Calculations on Ba2PtAu3In4 (P-4m2) with DFT-r2SCAN yield a states at the Fermi level per eV per atom of its element (Ba 5d) of 0.59, a states at the Fermi level per eV per atom of its element (Pt 5d) of 0.24, a states at the Fermi level per eV per atom of its element (Au 5d) of 0.089, a states at the Fermi level per eV per atom of its element (In 5s) of 0.065 and a states at the Fermi level per eV per atom of its element (In 5p) of 0.66. Calculations on Y3Co2Cu (P4/mmm) with DFT-r2SCAN yield a states at the Fermi level per eV per atom of its element (Y 4d) of 0.55, a states at the Fermi level per eV per atom of its element (Co 3d) of 0.21 and a states at the Fermi level per eV per atom of its element (Cu 3d) of 0.10. With DFT-r2SCAN, we obtain for Ta2NbC3 (Immm) a states at the Fermi level per eV per atom of its element (Ta 5d) of 0.38, a states at the Fermi level per eV per atom of its element (Nb 4d) of 0.56 and a states at the Fermi level per eV per atom of its element (C 2p) of 0.14. Calculations on Mg5ZrAu6 (Immm) with DFT-r2SCAN yield a states at the Fermi level per eV per atom of its element (Zr 4d) of 1.49 and a states at the Fermi level per eV per atom of its element (Au 5d) of 0.070. Calculations on IrPdIn2 (Fm-3m) with DFT-r2SCAN yield a states at the Fermi level per eV per atom of its element (Ir 5d) of 0.78, a states at the Fermi level per eV per atom of its element (Pd 4d) of 0.32, a states at the Fermi level per eV per atom of its element (In 5s) of 0.047 and a states at the Fermi level per eV per atom of its element (In 5p) of 0.27. Calculations on Ca2AlGe2 (P4/mbm) with DFT-r2SCAN yield a states at the Fermi level per eV per atom of its element (Ca 3d) of 0.41, a states at the Fermi level per eV per atom of its element (Al 3p) of 0.28, a states at the Fermi level per eV per atom of its element (Ge 4s) of 0.029 and a states at the Fermi level per eV per atom of its element (Ge 4p) of 0.34. With DFT-r2SCAN, we obtain for NbV2C2 (R-3m) a states at the Fermi level per eV per atom of its element (Nb 4d) of 0.33, a states at the Fermi level per eV per atom of its element (V 3d) of 0.93 and a states at the Fermi level per eV per atom of its element (C 2p) of 0.096. With DFT-r2SCAN, we obtain for CaRhCuSi2 (I-4m2) a states at the Fermi level per eV per atom of its element (Ca 3d) of 0.37, a states at the Fermi level per eV per atom of its element (Rh 4d) of 0.73, a states at the Fermi level per eV per atom of its element (Cu 3d) of 0.17 and a states at the Fermi level per eV per atom of its element (Si 3p) of 0.43. Calculations on LaAg4 (I4/mmm) with DFT-r2SCAN yield a states at the Fermi level per eV per atom of its element (La 5d) of 0.91, a states at the Fermi level per eV per atom of its element (La 4f) of 0.11 and a states at the Fermi level per eV per atom of its element (Ag 4d) of 0.030. Calculations on Zr3Rh4Cu (Pmmm) with DFT-r2SCAN yield a states at the Fermi level per eV per atom of its element (Zr 4d) of 0.36, a states at the Fermi level per eV per atom of its element (Rh 4d) of 0.25 and a states at the Fermi level per eV per atom of its element (Cu 3d) of 0.052. With DFT-r2SCAN, we obtain for BaOsGa3 (Pm-3m) a states at the Fermi level per eV per atom of its element (Ba 5d) of 0.84, a states at the Fermi level per eV per atom of its element (Os 5d) of 0.47, a states at the Fermi level per eV per atom of its element (Ga 4s) of 0.002 and a states at the Fermi level per eV per atom of its element (Ga 4p) of 0.17. Calculations on LaPdAl3 (I4mm) with DFT-r2SCAN yield a states at the Fermi level per eV per atom of its element (La 5d) of 0.86, a states at the Fermi level per eV per atom of its element (La 4f) of 0.077, a states at the Fermi level per eV per atom of its element (Pd 4d) of 0.17 and a states at the Fermi level per eV per atom of its element (Al 3p) of 0.34.